[vdW-DF2] RuFeScCP (space group No. 36) (remark: doubtful: it includes the strain energy of another functional's geometry): alloy formation enthalpy from the Cmcm parent compounds ScFe₂CP and ScRu₂CP = 15.69 meV per atom